[r2SCAN] amorphous Ga-Zn oxide (Ga:Zn = 2:1), O atom (of a hydroxyl; neighbours Ga at 1.88 Å (which has 5 O), Zn at 1.90 Å (4 O); H at 0.989 Å; 0.99 Å from the defect) at interstitial H (charge +1; as a hydroxyl; nearest metals Ga at 2.4 Å, Zn at 2.5 Å, Zn at 2.6 Å, Ga at 2.7 Å and Ga at 3.0 Å) (remark: not checked against measurements; a learned potential made the glass; includes a lasting rearrangement of the glass; without the cell's charged background, about 0.2 eV higher per unit of positive charge; with the core hole its sign may differ): initial-state chemical shift of the O 1s binding energy from its mean in the defect-free film = -0.17 eV, O 1s BE shift (initial state only, same atom, defective minus pristine) = 0.40 eV
[r2SCAN] amorphous indium gallium oxide with an atomic In:Ga ratio of 1:5, O atom (bonded to 1 In and 3 Ga; to 1 In and 2 Ga without the defect; 3.21 Å from the defect) at an O vacancy (charge +2; the missing O was bonded to 3 Ga; nearest metals Ga at 1.6 Å, Ga at 2.4 Å, Ga at 3.1 Å, In at 3.3 Å and Ga at 3.6 Å) (remark: not checked against measurements; a learned potential made the glass; includes a lasting rearrangement of the glass; without the cell's charged background, about 0.2 eV higher per unit of positive charge; with the core hole its sign may differ): initial-state chemical shift of the O 1s binding energy from its mean in the defect-free film = 0.34 eV, O 1s BE shift (initial state only, same atom, defective minus pristine) = 0.07 eV
[r2SCAN] amorphous mixed oxide of indium, gallium and zinc in the atomic proportions 1:4:1, O atom (bonded to 1 In, 1 Ga and 1 Zn; 2.68 Å from the defect) at an O vacancy holding one H (charge +1; as H on metal; the missing O was bonded to 1 In, 1 Ga and 2 Zn; nearest metals Zn at 1.9 Å, Zn at 1.9 Å, In at 2.2 Å, Ga at 2.5 Å and Ga at 3.6 Å) (remark: not checked against measurements; a learned potential made the glass; without the cell's charged background, about 0.2 eV higher per unit of positive charge; with the core hole its sign may differ): initial-state chemical shift of the O 1s binding energy from its mean in the defect-free film = 0.09 eV, O 1s BE shift (initial state only, same atom, defective minus pristine) = 0.06 eV
[r2SCAN] amorphous gallium zinc oxide with an atomic Ga:Zn ratio of 5:1, O atom (bonded to 2 Ga and 1 Zn; 3.44 Å from the defect) at an O vacancy (charge +2; the missing O was bonded to 2 Ga and 1 Zn; nearest metals Ga at 1.6 Å, Ga at 2.4 Å, Zn at 2.8 Å, Ga at 3.4 Å and Ga at 3.6 Å) (remark: not checked against measurements; a learned potential made the glass; without the cell's charged background, about 0.2 eV higher per unit of positive charge; with the core hole its sign may differ): initial-state chemical shift of the O 1s binding energy from its mean in the defect-free film = -0.40 eV, O 1s BE shift (initial state only, same atom, defective minus pristine) = -0.04 eV
[r2SCAN] amorphous mixed oxide of indium, gallium and zinc in the atomic proportions 2:1:2, O atom (bonded to 1 In, 1 Ga and 1 Zn; to 2 In, 1 Ga and 1 Zn without the defect; 3.13 Å from the defect) at interstitial H (charge -1; as a hydroxyl; nearest metals Zn at 2.6 Å, Zn at 2.7 Å, In at 2.7 Å, Ga at 3.0 Å and Zn at 3.2 Å) (remark: not checked against measurements; a learned potential made the glass; it may ionize in a larger cell; metals trap two of the electrons, and in HSE06 such forms are almost never as stable as charge +1; includes a lasting rearrangement of the glass; without the cell's charged background, about 0.2 eV higher per unit of positive charge; with the core hole its sign may differ): initial-state chemical shift of the O 1s binding energy from its mean in the defect-free film = -0.05 eV, O 1s BE shift (initial state only, same atom, defective minus pristine) = 0.15 eV
[r2SCAN] amorphous indium zinc oxide with an atomic In:Zn ratio of 1:3, O atom (bonded to 1 In and 3 Zn; 2.02 Å from the defect) at an O vacancy (charge +2; the missing O was bonded to 2 In and 2 Zn; nearest metals Zn at 2.3 Å, Zn at 2.4 Å, In at 2.5 Å, In at 2.6 Å and Zn at 2.9 Å) (remark: not checked against measurements; a learned potential made the glass; without the cell's charged background, about 0.2 eV higher per unit of positive charge; with the core hole its sign may differ): initial-state chemical shift of the O 1s binding energy from its mean in the defect-free film = 0.34 eV, O 1s BE shift (initial state only, same atom, defective minus pristine) = 0.48 eV
[r2SCAN] amorphous mixed oxide of indium, gallium and zinc in the atomic proportions 2:1:3, O atom (of a hydroxyl; neighbours Zn at 1.98 Å (which has 4 O), In at 2.17 Å (6 O), Zn at 2.19 Å (5 O); H at 1.013 Å; 1.01 Å from the defect) at interstitial H (charge +1; as a hydroxyl; nearest metals Zn at 2.4 Å, Zn at 2.5 Å, In at 2.5 Å, Ga at 2.7 Å and In at 2.7 Å) (remark: not checked against measurements; a learned potential made the glass; includes a lasting rearrangement of the glass; without the cell's charged background, about 0.2 eV higher per unit of positive charge; with the core hole its sign may differ): initial-state chemical shift of the O 1s binding energy from its mean in the defect-free film = 0.14 eV, O 1s BE shift (initial state only, same atom, defective minus pristine) = 0.36 eV
[r2SCAN] amorphous In-Ga oxide (In:Ga = 2:1), O atom (bonded to 3 In and 1 Ga; 3.55 Å from the defect) at interstitial H (charge -1; as a hydroxyl; nearest metals Ga at 2.4 Å, In at 2.6 Å, Ga at 2.8 Å, In at 3.0 Å and In at 3.1 Å) (remark: not checked against measurements; a learned potential made the glass; metals trap two of the electrons, and in HSE06 such forms are almost never as stable as charge +1; without the cell's charged background, about 0.2 eV higher per unit of positive charge; with the core hole its sign may differ): initial-state chemical shift of the O 1s binding energy from its mean in the defect-free film = 0.28 eV, O 1s BE shift (initial state only, same atom, defective minus pristine) = -0.10 eV
[r2SCAN] amorphous In-Zn oxide (In:Zn = 1:2), O atom (bonded to 1 In and 3 Zn; 3.22 Å from the defect) at an O vacancy holding two H (charge +2; as one H on metal and a hydroxyl; the missing O was bonded to 1 In and 3 Zn; nearest metals Zn at 1.7 Å, In at 1.9 Å, Zn at 2.2 Å, Zn at 2.7 Å and In at 3.3 Å) (remark: not checked against measurements; a learned potential made the glass; without the cell's charged background, about 0.2 eV higher per unit of positive charge; with the core hole its sign may differ): initial-state chemical shift of the O 1s binding energy from its mean in the defect-free film = -0.09 eV, O 1s BE shift (initial state only, same atom, defective minus pristine) = 0.18 eV
[r2SCAN] amorphous Ga-Zn oxide (Ga:Zn = 1:1), O atom (bonded to 2 Ga and 1 Zn; 3.55 Å from the defect) at an O vacancy holding one H (charge +1; as H on metal; the missing O was bonded to 1 Ga and 2 Zn; nearest metals Zn at 1.6 Å, Zn at 1.9 Å, Ga at 2.8 Å, Ga at 3.2 Å and Ga at 3.4 Å) (remark: not checked against measurements; a learned potential made the glass; includes a lasting rearrangement of the glass; without the cell's charged background, about 0.2 eV higher per unit of positive charge; with the core hole its sign may differ): initial-state chemical shift of the O 1s binding energy from its mean in the defect-free film = 0.26 eV, O 1s BE shift (initial state only, same atom, defective minus pristine) = 0.00 eV
[r2SCAN] amorphous mixed oxide of indium, gallium and zinc in the atomic proportions 2:3:1, O atom (bonded to 3 In and 1 Ga; 2.66 Å from the defect) at an O vacancy with one H 4.2 Å away (charge -1; as H on metal; the missing O was bonded to 2 In and 2 Ga; the metals nearest to the vacant site are In at 1.6 Å, Zn at 1.8 Å, Ga at 1.9 Å, Ga at 3.1 Å and Ga at 3.6 Å) (remark: not checked against measurements; a learned potential made the glass; it may ionize in a larger cell; metals trap two of the electrons, and in HSE06 such forms are almost never as stable as charge +1; without the cell's charged background, about 0.2 eV higher per unit of positive charge; with the core hole its sign may differ): initial-state chemical shift of the O 1s binding energy from its mean in the defect-free film = -0.03 eV, O 1s BE shift (initial state only, same atom, defective minus pristine) = -0.01 eV
[r2SCAN] amorphous In-Zn oxide (In:Zn = 2:1), O atom (bonded to 2 In and 1 Zn; 3.26 Å from the defect) at an O vacancy with one H 2.5 Å away (charge -1; as H on metal; the missing O was bonded to 4 In; the metals nearest to the vacant site are In at 1.6 Å, In at 1.9 Å, In at 2.4 Å, In at 2.6 Å and Zn at 3.6 Å) (remark: not checked against measurements; a learned potential made the glass; it may ionize in a larger cell; metals trap two of the electrons, and in HSE06 such forms are almost never as stable as charge +1; without the cell's charged background, about 0.2 eV higher per unit of positive charge; with the core hole its sign may differ): initial-state chemical shift of the O 1s binding energy from its mean in the defect-free film = 0.30 eV, O 1s BE shift (initial state only, same atom, defective minus pristine) = 0.27 eV
[r2SCAN] amorphous mixed oxide of indium, gallium and zinc in the atomic proportions 3:2:1, O atom (bonded to 1 In and 2 Ga; 2.59 Å from the defect) at an O vacancy (charge 0; the missing O was bonded to 3 In and 1 Ga; nearest metals In at 1.9 Å, In at 2.1 Å, In at 2.4 Å, Ga at 2.4 Å and Ga at 3.7 Å) (remark: not checked against measurements; a learned potential made the glass; it may ionize in a larger cell; with the core hole its sign may differ): initial-state chemical shift of the O 1s binding energy from its mean in the defect-free film = -0.35 eV, O 1s BE shift (initial state only, same atom, defective minus pristine) = -0.30 eV
[r2SCAN] amorphous mixed oxide of indium, gallium and zinc in the atomic proportions 1:2:1, O atom (bonded to 2 Ga and 1 Zn; 3.56 Å from the defect) at an O vacancy (charge +2; the missing O was bonded to 2 Ga and 1 Zn; nearest metals Ga at 1.9 Å, Zn at 2.3 Å, Ga at 2.6 Å, Zn at 3.2 Å and Zn at 3.2 Å) (remark: not checked against measurements; a learned potential made the glass; without the cell's charged background, about 0.2 eV higher per unit of positive charge; with the core hole its sign may differ): initial-state chemical shift of the O 1s binding energy from its mean in the defect-free film = -0.30 eV, O 1s BE shift (initial state only, same atom, defective minus pristine) = 0.03 eV
[r2SCAN] amorphous gallium zinc oxide with an atomic Ga:Zn ratio of 1:2, O atom (bonded to 1 Ga and 2 Zn; 3.01 Å from the defect) at interstitial H (charge -1; as a hydroxyl; nearest metals Zn at 2.4 Å, Zn at 2.5 Å, Zn at 2.6 Å, Zn at 2.6 Å and Ga at 3.2 Å) (remark: not checked against measurements; a learned potential made the glass; metals trap two of the electrons, and in HSE06 such forms are almost never as stable as charge +1; includes a lasting rearrangement of the glass; without the cell's charged background, about 0.2 eV higher per unit of positive charge; with the core hole its sign may differ): initial-state chemical shift of the O 1s binding energy from its mean in the defect-free film = -0.44 eV, O 1s BE shift (initial state only, same atom, defective minus pristine) = -0.13 eV
[r2SCAN] amorphous In-Ga oxide (In:Ga = 1:1), O atom (bonded to 3 Ga; 3.01 Å from the defect) at an O vacancy (charge +2; the missing O was bonded to 1 In and 2 Ga; nearest metals Ga at 1.9 Å, Ga at 2.1 Å, In at 2.4 Å, In at 3.4 Å and In at 3.6 Å) (remark: not checked against measurements; a learned potential made the glass; without the cell's charged background, about 0.2 eV higher per unit of positive charge; with the core hole its sign may differ): initial-state chemical shift of the O 1s binding energy from its mean in the defect-free film = 0.89 eV, O 1s BE shift (initial state only, same atom, defective minus pristine) = 0.21 eV